Compound  System  Functional  Remark  Result
Mo(110), with half a layer of O in threefold hollows (2×1)  reaction Ru(dmbd)(CO)3 → Ru(dmbd)(CO)2* + CO* (Ru(dmbd)(CO)3 = tricarbonyl(2,3-dimethylbutadiene)ruthenium), 1.12 nm² cell, gas at 10 Pa  transition-state theory on r2SCAN+rVV10  this method missed its lab check on sticking probabilities; the product is barely a minimum  log kb (base 10, backward reaction, s⁻¹) at 250 °C 12.4
amorphous SiO2 with 4.1 OH per nm²  reaction C2F3O2* + H* → CF3COOH at a full inhibitor layer of CF3COOH (bound by CF3COOH + OH* → C2O2F3* + H2O; 3.4 per nm²), 1.45 nm² cell  transition-state theory on optB88-vdW//r2SCAN+rVV10  r2SCAN+rVV10 missed its lab check on layers' densities and losses; a lower path may exist; one patch of a glass that a learned potential made; the adsorbed product is no minimum; the products lie above the transition state; the slab has a lower form  log kb (base 10, backward reaction, s⁻¹) at 250 °C 12.2
clean (111) surface of copper  reaction C4H9S* + NH3 → BuSH + NH2* at a full inhibitor layer of butanethiol (bound by BuSH → C4H9S* + ½ H2; 6.1 per nm²), 10 Pa gas pressure, 1.48 nm² cell  transition-state theory on r2SCAN+rVV10  this method missed its lab check on layers' densities and losses; a higher saddle may lie on the way  log kb (base 10, backward reaction, s⁻¹) at 250 °C 12.8; lg of the reactive collision probability at the surface at 250 °C -21.2
clean (0001) surface of ruthenium  reaction CH3S* → CH3* + S* at a full inhibitor layer of methanethiol (bound by MeSH → CH3S* + ½ H2; 6.3 per nm²), lateral cell area: 1.57 nm²  transition-state theory on optB88-vdW//r2SCAN+rVV10  r2SCAN+rVV10 missed its lab check on layers' densities and losses; the products may lie far above their lowest places  log kb (base 10, backward reaction, s⁻¹) at 250 °C 6.4
amorphous HfO2 with 6.7 F per nm²  reaction aniline → NHPh* + H* (by N-H scission), 1.19 nm² cell, gas at 10 Pa  transition-state theory on r2SCAN+rVV10  this method missed its lab check on sticking probabilities; one patch of a glass that a learned potential made; the slab has a lower form; with estimated vibrations  log kb (base 10, backward reaction, s⁻¹) at 250 °C 11.9
non-crystalline Al2O3 with 7.2 surface OH groups per square nanometer  reaction O-H* + CoCp(CO)2 → O-Co(CO)2* + CpH (CoCp(CO)2 = dicarbonyl(cyclopentadienyl)cobalt), 10 Pa gas pressure, 1.11 nm² cell  transition-state theory on r2SCAN+rVV10  this method missed its lab check on sticking probabilities; one patch of a glass that a learned potential made; the slab has a lower form  log kb (base 10, backward reaction, s⁻¹) at 250 °C 6.7; lg of the reactive collision probability at the surface at 250 °C -10.8
amorphous TiO2 with 4.1 OH per nm²  reaction O-H* + MoCl5 → O-MoCl4* + HCl at a full inhibitor layer of bis(dimethylamino)dimethylsilane (bound by SiMe2(NMe2)2 + H* → SiC4H12N* + C2H7N; 2.0 per nm²), 1.46 nm² cell, gas at 10 Pa  transition-state theory on rev-vdW-DF2//r2SCAN+rVV10  not checked against measurements; one patch of a glass that a learned potential made; with estimated vibrations  log kb (base 10, backward reaction, s⁻¹) at 400 °C 10.3; lg of the reactive collision probability at the surface at 400 °C -3.5
bare TiN(100)  reaction [C6H5N]H* + MoCp2H2 → [C6H5N]MoH(C5H5)2* + H2 (MoCp2H2 = bis(cyclopentadienyl)dihydridomolybdenum) at a full inhibitor layer of aniline (bound by aniline → C6H6N* + ½ H2; 4.5 per nm²), less one molecule per cell,, 1.78 nm² cell, gas at 10 Pa  transition-state theory on r2SCAN+rVV10  not checked against measurements; a higher saddle may lie on the way; a spectator ligand has slipped on or left its metal; an unconfirmed saddle; other bonds change too; with estimated vibrations  log kb (base 10, backward reaction, s⁻¹) at 250 °C -5.2
clean (110) surface of tungsten  reaction HfCl4 → HfCl3* + Cl* at a full inhibitor layer of hexafluoroacetylacetone (enol) (bound by Hhfac → C5HO2F6* + ½ H2; 2.0 per nm²), less one molecule per cell,, 10 Pa gas pressure, 1.48 nm² cell  transition-state theory on optB88-vdW//r2SCAN+rVV10  not checked against measurements; with estimated vibrations  log kb (base 10, backward reaction, s⁻¹) at 250 °C 11.0; log10 of the forward turnover frequency in s⁻¹ at 250 °C, neglecting the reverse reaction 4.1
bare Co(0001)  reaction C6H6N* + H2O → aniline + OH* at a full inhibitor layer of aniline (bound by aniline → C6H6N* + ½ H2; 2.0 per nm²), 1.47 nm² cell, gas at 10 Pa  transition-state theory on optB88-vdW//r2SCAN+rVV10  r2SCAN+rVV10 missed its lab check on layers' densities and losses; an unconfirmed saddle; the reference surface isn't in its lowest form; the saddle covers only part of the step; the top comes before the co-reactant splits; with estimated vibrations  log kb (base 10, backward reaction, s⁻¹) at 250 °C 11.8; lg of the reactive collision probability at the surface at 250 °C -2.8
bare TiSi2(001) in the C54 phase  reaction MoO2(acac)2 → MoO(acac)2* + O* (with further changes of bonds; MoO2(acac)2 = bis(acetylacetonato)dioxomolybdenum), 10 Pa gas pressure, 1.57 nm² cell  transition-state theory on r2SCAN+rVV10  this method missed its lab check on sticking probabilities; a higher saddle may lie on the way; other bonds change too; the slab has a lower form  log kb (base 10, backward reaction, s⁻¹) at 250 °C 7.9; lg of the reactive collision probability at the surface at 250 °C 0.0
AlN(0001) with a mixed 3:1 NH2:NH3 termination, one group on every top Al atom  reaction N-H* + Mo(NMe2)4 → N-Mo(NMe2)3* + HNMe2 (Mo(NMe2)4 = tetrakis(dimethylamido)molybdenum), 10 Pa gas pressure, 1.00 nm² cell  transition-state theory on rev-vdW-DF2//r2SCAN+rVV10  this method missed its lab check on sticking probabilities; a lower path may exist; a structure isn't fully relaxed; crowded by its periodic images; its electronic state is in doubt; the polar slab has an unscreened field  log kb (base 10, backward reaction, s⁻¹) at 250 °C -2.6
non-crystalline Ta2O5 with 4.7 surface OH groups per square nanometer  reaction [C2H5O]* + MoCl5 → Cl* + [C2H5O]MoCl4 at a full inhibitor layer of ethanol (bound by EtOH + OH* → C2H5O* + H2O; 4.7 per nm²), 10 Pa gas pressure, 1.27 nm² cell  transition-state theory on rev-vdW-DF2//r2SCAN+rVV10  not checked against measurements; a higher saddle may lie on the way; from a constrained structure, not a true saddle; in the adsorbed product the ligand only bridges to the surface; one patch of a glass that a learned potential made; the products lie above the transition state; the slab has a lower form; the top may be a constrained point on the way into the layer; with estimated vibrations  log kb (base 10, backward reaction, s⁻¹) at 400 °C 6.5
β-Si3N4(0001) with 6.0 OH and 6.0 NH per nm², carrying the product of O-H* + Ru(EtCp)2 → O-Ru(EtCp)* + EtCpH  reaction Ru(EtCp)* + H2 → RuH(EtCp)* + H* (with that H on an atom that held the fragment), 10 Pa gas pressure, 1.50 nm² cell  transition-state theory on optB88-vdW//r2SCAN+rVV10  not checked against measurements; the slab has a lower form  log kb (base 10, backward reaction, s⁻¹) at 250 °C 8.7